Calculated properties

Q: What does rev-vdW-DF2 give for C2H2 on the (10-11) surface of ruthenium?
A: The smallest bond length between C of the adsorbate and Ru of the surface is 2.12 Å, the internal C-H bond length of the adsorbate is 1.10 Å and the length of the C–C bond in the adsorbed state is 1.44 Å.